Simulation summary

| crystal | system | method | remark | result |
|---|---|---|---|---|
| (001)-oriented polar orthorhombic Hf0.5Zr0.5O2 (space group Pca2_1) between short-circuited (110)-oriented molybdenum electrodes | 8 cation planes thick, ordered alloy, bcc Mo strained to fit the film, abrupt single-domain model, polarization counted from cubic fluorite, with Ru in place of the metal of the electrode's first plane at its top interface, polarized toward the top interface | TASK on r2SCAN+rVV10 geometries | not checked against measurements; an electrode reconstructed | change of the top interface's conduction-band barrier relative to the unmodified interface 1.19 eV |
| cubic In2O3 | hafnium-on-indium substitution adjacent to an oxygen interstitial, charge 0, spin 1/2, on the In site with 6 O at a mean 2.19 Å, about C1 symmetry, nucleus: O with 1 Hf at 2.01 Å, 1 O at 2.09 Å and 1 In at 2.10 Å, part of the defect and with the most spin | PBEsol on HSE06 geometries | this charge is never the stable one | isotropic ¹⁷O HFCC -32.3 MHz; anisotropic ¹⁷O hyperfine coupling constant b (A∥ = a + 2b) -78.5 MHz; ¹⁷O quadrupole coupling constant -7.83 MHz; integrated spin magnetization in the atom's Voronoi volume 0.501 electrons |
| an extra La atom in amorphous SiOₓ with x = 1.75 | charge +2, mean over cells' lowest sites | r2SCAN | this method missed its lab check; the glass is a bond-switching model | distance from La to its nearest neighbor 2.55 Å |
| amorphous oxide with a metal composition of In:Ga:Zn = 2:1:2 | Ga atom (bonded to 5 O; to 4 O without the defect; 3.13 Å from the defect) at interstitial H (charge +1; as a hydroxyl; nearest metals Zn at 2.4 Å, Zn at 2.5 Å, Zn at 2.5 Å, In at 2.6 Å and In at 3.0 Å) | LAK on r2SCAN geometries | such values missed their lab check; a learned potential made the glass; includes a lasting rearrangement of the glass | NQCC C_Q for Ga-71 -22.4 MHz |